Computed values

r2SCAN with HSE06 band edges predicts that interstitial Zn in zinc molybdenum oxide Zn₃Mo₂O₉ (space group P2₁/m, #11) (remark: further charges may be stable) has a full width at half maximum of the emission band at 300 K for hole capture at charge +1 of 0.53 eV.

r2SCAN gives anti-ThCr2Si2-type BiGd₂O₂ (103) (outermost layer O, subsurface Gd₂Bi) a surface energy of 0.8 J/m^2.

HSE06 predicts that α-FeP₄ (001) (outermost layer a half layer of P, subsurface P, 2 P and Fe, from the bulk band edges) has an ionization potential (IP) of 5.9 eV.

r2SCAN with HSE06 band edges gives an O vacancy in zinc titanium oxide Zn₂TiO₄ (space group P4₃22, #95) (Wyckoff 8d, x = 0.02, y = 0.26, z = 0.25) (remark: further charges may be stable) a full width at half maximum of the emission band at 300 K for hole capture at charge 0 of 0.67 eV.

r2SCAN+rVV10 predicts that the (110) surface plane of barium titanium sulfide Ba₃TiS₅ (space group I4/mcm, #140) (outermost layer a half layer of Ba₂S₂, subsurface Ba, from the bulk band edges) has an ionization potential (IP) of 4.6 eV.

r2SCAN gives the (101) surface plane of Ti₄VRh₃ intermetallic (space group I4/mmm, #139) (outermost layer a half layer of Rh, subsurface Ti and V) a work function Φ of 4.2 eV.

r2SCAN+rVV10 with HSE06 band edges gives Nb on Hf's site in HfS2 (space group R-3m) a full width at half maximum of the emission band at 300 K for hole capture at charge 0 of 0.31 eV.

r2SCAN with HSE06 band edges predicts that interstitial Mo in molybdenum oxide MoO₃ (space group Pna2₁, #33) (Δμ at the growth limit of lowest defect ΔHf) (remark: further charges may be stable) has an E_form (EF at midgap) of -2.80 eV.

HSE06 predicts that substitutional Al on the Zr site in barium zirconium oxide BaZrO₃ (space group I4/mcm, #140) has an E(2+/1+) - E_VBM of 0.36 eV, an E_CBM - E(2+/1+) of 4.34 eV, an E(1+/1−) - E_VBM of 0.96 eV and an E_CBM - E(1+/1−) of 3.74 eV.

r2SCAN+rVV10 predicts that In2AlSbSe6 (space group C2/c) has an exfoliation energy (E_exf) of 13.3 meV/Å^2, an exfoliation energy E_exf of 63 meV/atom and an interlayer binding energy for an energetically more favourable stacking of 14.1 meV/Å^2.

r2SCAN+rVV10 gives the (100) surface plane of SrBi₃ intermetallic (space group Pm-3m, #221) (outermost layer a half layer of Bi, subsurface SrBi) a surface energy of 0.6 J/m^2.

HSE06 gives substitutional F on the O site next to an O vacancy in wurtzite BeO a metastable E(3+/2+) - E_VBM of 3.66 eV, a metastable E_CBM - E(3+/2+) of 5.91 eV, a metastable E(2+/1+) - E_VBM of 3.27 eV and a metastable E_CBM - E(2+/1+) of 6.30 eV.

r2SCAN with HSE06 band edges gives Cl on S's site in vysotskite (PdS) (space group P42/m) (in the growth that favours it most) a formation energy in the +1 charge state with the Fermi level at the valence band maximum of -0.36 eV and a formation energy in the 0 charge state with the Fermi level at the valence band maximum of 0.48 eV.

HSE06 predicts that the (110) surface of Ca3Ga2N4 (space group C2/c) (ending in Ca over N, from the bulk band edges) has an ionization potential (IP) of 3.2 eV.

HSE06 gives the (01-12) surface plane of lutetium niobium chloride LuNb₆Cl₁₈ (space group R-3, #148) (outermost layer 2 Cl, subsurface Cl, from the bulk band edges) an ionization potential (IP) of 5.4 eV.

r2SCAN gives a Schottky defect pair in rock-salt SrS (remark: not checked against measurements) an unbound formation energy (fully charged constituents) of 5.54 eV.

r2SCAN+rVV10 predicts that SnGa₄Sb₂Se (101) (space group I-42m, #121) (outermost layer Sb, subsurface Ga and Sn, from the bulk band edges) has an E_vac − E_CBM of 4.4 eV.

r2SCAN with HSE06 band edges gives substitutional Nb on the Hf site in hafnium zirconium oxide Hf₃ZrO₈ (space group I-42m, #121) (2a site at (0, 0, 0)) a full width at half maximum of the emission band at 300 K for hole capture at charge 0 of 0.65 eV.

r2SCAN predicts that MgTaIr₂ intermetallic (space group I4/mmm, #139) has a mean atomic volume of 15 Å^3/atom.

r2SCAN+U predicts that the (10-2) surface plane of cesium chromium oxide Cs₆Cr₂O₇ (space group P2₁/c, #14) (outermost layer CsO, subsurface Cs, from the bulk band edges) (remark: The ionisation energy lies outside the usual range, so it may be wrong) has an E_vac − E_CBM of -0.7 eV.

r2SCAN gives a self-trapped hole in antifluorite Mg2Sn (space group Fm-3m) (remark: no self-trapped carrier was found) a trapping energy of 0.00 eV.

r2SCAN+rVV10 predicts that AsTeS₃ (011) (space group P2₁/c, #14) (outermost layer S, subsurface Te) has an outward displacement of the outermost S atoms relative to the slab centre of -0.04 Å.

r2SCAN gives hexagonal NiSe (10-11) (outermost layer a half layer of Ni, subsurface Se) a tensile surface stress τ averaged over in-plane directions of 0.8 N/m.

r2SCAN predicts that a self-trapped electron in HfSnSi2O7 (space group C2) has a trapping energy of 1.31 eV, a level position below the CBM of 2.72 eV, a structural distortion energy ΔE_dist of 1.37 eV and a hopping energy barrier E_hop of 0.52 eV.